Computed values

According to r2SCAN, BaSi6ON8 (Imm2) has a bulk over shear modulus of 1.64, a longitudinal sound speed of 9.30 km/s, a transverse sound speed of 5.39 km/s, a mean sound speed of 5.98 km/s, a Debye temperature of 780 K and a minimum lattice thermal conductivity of 2.1 W/(m K).